Simulation summary

## Ta2Ti3Nb4 [Fmmm]
PET-MAD-S 1.6 (machine-learned potential) results
remark: doubtful: the cell and its end members may not have kept one structure
mixing energy relative to Ta5Nb4 and Ti5Nb4 in the Fmmm structure: 4.448 meV/atom